{"formula": "hcp iridium", "sg": "P63/mmc", "case": "+3% biaxial strain in the (11-20) plane", "xc": "WC", "remark": "doubtful", "⟨vF⟩ [10⁵ m/s]": 4.977}
{"formula": "TaAs2", "sg": "C2/m", "case": "+0.8% biaxial strain in the (010) plane", "xc": "PET-OMAD-S+D3(BJ) (machine-learned potential)", "lowest Γ-point phonon frequency excluding acoustic modes (imaginary reported as negative) [cm-1]": 120.6}
{"formula": "hafnium(IV) silicate (HfSiO4)", "sg": "Cmmm", "measured": "HfSiO4 (tetragonal, I41/amd): density = 7 g/cm³ (298 K)", "xc": "PBE", "density [g/cm³]": 7.188, "mean nearest-neighbour (NN) spacing [Å]": 1.863, "lattice constant a [Å]": 6.388, "unit-cell parameter b [Å]": 6.580, "c-axis length [Å]": 2.974, "average Hf-site bond length (6 nearest neighbors) [Å]": 2.074}
{"formula": "niobium monophosphide (NbP)", "sg": "Fm-3m", "xc": "PBEsol", "N(E) within ~0.2 eV of EF [states/eV per atom]": 0.722, "⟨vF⟩ [10⁵ m/s]": 6.793, "structural energy difference relative to the I41md form [meV/atom]": 410.4}
{"formula": "CuAl3", "sg": "R-3m", "xc": "PBE", "volume per atom [Å³ per atom]": 15.2}
{"formula": "hexagonal GST225", "sg": "P-3m1", "case": "at 1.5 GPa", "measured": "Ge2Sb2Te5 (hexagonal, P-3m1) at ambient pressure: optical gap = 0.5 eV", "xc": "rev-vdW-DF2", "remark": "doubtful: the gap is so narrow that the bands may be crossed or inverted", "computed electronic band gap [eV]": 0.05}
{"formula": "Ca4HfO6", "sg": "R-3c", "xc": "PBEsol", "remark": "doubtful: it includes the strain energy of another functional's geometry", "E_form [eV atom⁻¹]": -3.25}
{"formula": "Hg3ZnTe4", "sg": "Cmmm", "xc": "PET-MAD-S 1.6 (machine-learned potential)", "E_form [eV atom⁻¹]": -0.11}